{"compound": "amorphous Al2O3 with 7.2 F/nm²", "system": "ligand transfer F* + SiCl(CH3)3 → Cl* + SiF(CH3)3, which hands Cl to a top Al atom (originally bonded to 2 O and 2 F), 1.11 nm^2 surface supercell", "method": "r2SCAN+rVV10", "remark": "one patch of a glass that a learned potential made; the surface is metastable, as it has a lower form", "Cl-Al separation at the saddle point (bond formed in the reaction) [Å]": 2.22, "Si-F separation at the saddle point (bond formed in the reaction) [Å]": 1.93, "Si-Cl separation at the saddle point (bond broken in the reaction) [Å]": 2.54, "F-Al separation at the saddle point (bond broken in the reaction) [Å]": 1.82, "minimum possible magnitude of the TS imaginary frequency [cm⁻¹]": 119}